CaHg$_2$ (space group P6/mmm, No. 191), (10$\bar{1}$0) surface plane, top layer Hg, then Ca / r2SCAN / WF: 4.14 eV
CuGe$_2$Nd (space group Cmcm, No. 63), (0 0 1) surface plane, top layer CuGe2Nd, then CuGe2Nd / r2SCAN / change in distance of the outermost Nd atoms from the slab midplane on relaxation: -0.16 Å / change in distance of the outermost Cu atoms from the slab midplane on relaxation: -0.10 Å / change in distance of the outermost Ge atoms from the slab midplane on relaxation: 0.03 Å
cubic inverse perovskite Ca$_3$OSi, (1 0 0) surface plane, top layer half a layer of Ca$_2$O, then CaSi / r2SCAN (remark: The ionisation energy lies outside the usual range, so it may be wrong) / direction-averaged surface stress (tensile positive): 0.7 N/m
UHTeBr (space group R3m) / r²SCAN+rVV10 / on-site magnetic moment m_U: 1.79 μB / on-site magnetic moment m_Te: -0.18 μB / on-site magnetic moment m_Br: -0.04 μB
B33 HfPt (space group Cmcm), (001) surface, ending in HfPt over HfPt / r2SCAN / WF: 4.12 eV
baddeleyite-type hafnium oxide, complex of a substitutional La impurity at the Hf site and a substitutional Ta impurity at the Hf site / HSE06 (remark: the host may rearrange around La_Hf–Ta_Hf(+2); the host may rearrange around La_Hf(+2)) / binding energy for Fermi level at the host's own trapped hole's level (positive means attraction): -0.03 eV
Br$_2$LaS$_2$Sb (space group P2$_1$/c, No. 14), substitutional Zr impurity at the La site, site 4e at 0.38 0.62 0.26, in the growth that favours it most / r²SCAN+rVV10 with HSE06 band edges / defect formation energy at the valence band maximum (q = +1): 0.01 eV / defect formation energy at the valence band maximum (q = 0): 2.14 eV / defect formation energy at the valence band maximum (q = -1): 4.67 eV
Ag2Ti2P2S11 (space group Pnma), (101) surface, ending in 2 S over AgS, from the bulk band edges / r²SCAN+rVV10 / ionization energy: 5.85 eV